Simulation summary

- tetragonal lanthanum iron germanide LaFeGe₃ (space group I4mm): r2SCAN+rVV10 density of states within about 0.2 eV of the Fermi energy 0.474 states/eV per atom
- Ir8Ni (space group I4/mmm), +2% biaxial strain in the (110) plane, other dimensions held: SevenNet-l3i5 (machine-learned potential) strain-induced change in total energy 23.67 meV per atom, average in-plane stress (tensile positive) 12.65 GPa